First-principles data

With r²SCAN+SOC, we obtain for AlRhHf (space group Pnma) (remark: doubtful: it includes the strain energy of another functional's geometry) a formation energy from the elements of -0.91 eV/atom.

With SevenNet-l3i5+D3(BJ) (machine-learned potential), we obtain for SnZrSr2O6(010) (space group P21/c) (8.7 Å thick) a surface formation energy of 1.45 J/m².

Calculations on Ni5Pd2Co2(100) (space group C2/m) (5.1 Å thick) with PBEsol+SOC yield a density of states within about 0.2 eV of the Fermi energy of 1.685 states/eV per atom, a largest on-site spin moment of 2.054 μB and a largest magnitude of the atomic orbital moment μ_L of 0.139 μB.

Calculations on Zn2Mg2S3Se (space group P4/mmm) with GGA-PBEsol yield a formation energy from the elements of -0.93 eV/atom.

Calculations on ZrTiVSe6 (space group Cm) with r²SCAN+D3(BJ)-ATM yield a V/N of 23.5 Å³ per atom.

With PET-OMat-S (machine-learned potential), we obtain for InFe2Nb (space group Fm-3m) an arithmetic mean of the Voigt and Reuss shear moduli of 92.57 GPa, a VRH Young's modulus of 237.1 GPa, an elastic stiffness c11 of 292.0 GPa, an elastic stiffness c12 of 124.4 GPa, an elastic stiffness c44 of 98.94 GPa and a Poisson's ratio (Voigt–Reuss–Hill average) of 0.281.

With DFT-LDA, we obtain for the (11-20) surface of U2AsN2 (space group P-3m1) (3.8 Å film) a surface formation energy of 1.75 J/m².

With HSE, we obtain for the (111) surface of Ca8Rh (space group Fm-3m) (6.4 Å film) a computed VBM–CBM gap of 0.00 eV.

Calculations on the Cr_B defect in zinc-blende boron arsenide (1 in every 27 substituted) with r²SCAN+rVV10 yield a net magnetic moment of the simulation cell (spin only) of 3 μB and a largest on-site spin moment of 2.803 μB.

With r²SCAN, we obtain for Zr2Sn (space group P4/nmm) an a-axis length of 4.135 Å and a cell length c of 8.072 Å.

With r²SCAN, we obtain for ZnAgNiLa2(001) (space group P21/m) (20.7 Å thick) a surface formation energy of 0.73 J/m².

Calculations on a 2D form of MoNbSe3Te (space group Pmn21) (layer number N = 1) with r²SCAN+D3(BJ) (remark: doubtful) yield an electron work function of 5.58 eV.